First-principles data

Task: estimate the r²SCAN+rVV10//rev-vdW-DF2 result for the F-transfer step from adsorbed BH<sub>2</sub>F to the Rh(211) surface, BH<sub>2</sub>F* → BH<sub>2</sub>* + F* (remark: the same calculation in rev-vdW-DF2 missed its lab check; only an estimate, as no saddle converged; the slab's lower magnetic state isn't used).
Answer: barrier height from the adsorbed reactant to the transition state 2.12 eV and E<sub>TS</sub> − E(gas-phase reactant) -0.31 eV

Task: estimate the rev-vdW-DF2 result for the I-transfer step from adsorbed RuI<sub>2</sub> to the Ru(0001) surface, RuI<sub>2</sub>* → RuI* + I* (remark: this method missed its lab check).
Answer: barrier height from the adsorbed reactant to the transition state 0.05 eV

Q: What does rev-vdW-DF2 give for the reaction CH3C(CH2)CH3* → CH3C(CH2)CH2* + H* on Cu(111) (remark: this method missed its lab check)?
A: The barrier height from the adsorbed reactant to the transition state is 1.12 eV and the E<sub>TS</sub> − E(gas-phase reactant) is 0.61 eV.

Task: estimate the rev-vdW-DF2 result for the reaction AlH2(Cp)* → AlH2* + (Cp)* on Al-terminated Al3Ti(110) (remark: this method missed its lab check; the saddle is mainly another motion than the bond's breaking).
Answer: barrier height from the adsorbed reactant to the transition state 0.79 eV and E<sub>TS</sub> − E(gas-phase reactant) -1.47 eV

Task: estimate the r²SCAN+rVV10//rev-vdW-DF2 result for the reaction MoO(Cp)* → Mo(Cp)* + O* on Mo(321) (remark: the same calculation in rev-vdW-DF2 missed its lab check).
Answer: barrier height from the adsorbed reactant to the transition state 0.46 eV

Task: estimate the r²SCAN+rVV10//rev-vdW-DF2 result for H<sub>2</sub>O<sub>2</sub>(ads) → 2 OH(ads) on Ni(111) (remark: the same calculation in rev-vdW-DF2 missed its lab check; the saddle is mainly another motion than the bond's breaking).
Answer: barrier height from the adsorbed reactant to the transition state 0.05 eV and E<sub>TS</sub> − E(gas-phase reactant) -0.67 eV

Task: estimate the RPBE//rev-vdW-DF2 result for the surface reaction CH<sub>3</sub>C(CH)CH<sub>3</sub>(ads) → CH<sub>3</sub>C(C)CH<sub>3</sub>(ads) + H(ads) on the Mo/N-terminated (001) plane of β-Mo<sub>2</sub>N.
Answer: barrier height from the adsorbed reactant to the transition state 0.21 eV

Task: estimate the RPBE//rev-vdW-DF2 result for CH<sub>3</sub>CH(a) → CH<sub>3</sub>C(a) + H(a) on Al<sub>3</sub>Sc(111)-Al/Sc.
Answer: barrier height from the adsorbed reactant to the transition state 1.28 eV

Task: estimate the RPBE//rev-vdW-DF2 result for surface decomposition of SiClF<sub>2</sub>* to SiF<sub>2</sub>* + Cl* on the Si termination of tetragonal-phase WSi<sub>2</sub>(112) (remark: the saddle has no imaginary mode on a rigid slab; the surface itself rearranges).
Answer: barrier height from the adsorbed reactant to the transition state 0.51 eV

Q: What does optB88-vdW//rev-vdW-DF2 give for the H-transfer step from adsorbed CHCHCCHO to the Ir(111) surface, CHCHCCHO* → CHCHCCO* + H* (remark: the same calculation in rev-vdW-DF2 missed its lab check)?
A: The barrier height from the adsorbed reactant to the transition state is 0.71 eV.

Task: estimate the r²SCAN+rVV10//rev-vdW-DF2 result for the decomposition of surface-bound CH<sub>3</sub>NC(CH<sub>3</sub>)NCH to surface-bound CH<sub>3</sub>NC(CH<sub>3</sub>)N and CH on aluminum-terminated RuAl(100) (remark: the same calculation in rev-vdW-DF2 missed its lab check).
Answer: barrier height from the adsorbed reactant to the transition state 1.10 eV

Q: What does RPBE//rev-vdW-DF2 give for the reaction CH* → C* + H* on Si-terminated NbSi<sub>2</sub>(10-12)?
A: The barrier height from the adsorbed reactant to the transition state is 1.64 eV.

Q: What does RPBE//rev-vdW-DF2 give for the N,N'-dimethylacetamidinate detachment step Al(CH<sub>3</sub>CH(CH<sub>2</sub>)CH<sub>3</sub>)2(Me-amd)(ad) → Al(CH<sub>3</sub>CH(CH<sub>2</sub>)CH<sub>3</sub>)2(ad) + Me-amd(ad) on the Al/Ni-terminated (110) facet of NiAl (Me-amd: N,N'-dimethylacetamidinate) (remark: the reactant is unbound in this method, so this means little)?
A: The barrier height from the adsorbed reactant to the transition state is 0.24 eV.

Q: What does rev-vdW-DF2 give for the reaction Si2Cl6* → 2 SiCl3* on Si-terminated hexagonal MoSi2(10-11) (remark: this method missed its lab check; a lower path, on which other bonds change too, may exist; only an estimate, as no saddle converged)?
A: The barrier height from the adsorbed reactant to the transition state is 1.32 eV and the E<sub>TS</sub> − E(gas-phase reactant) is 0.77 eV.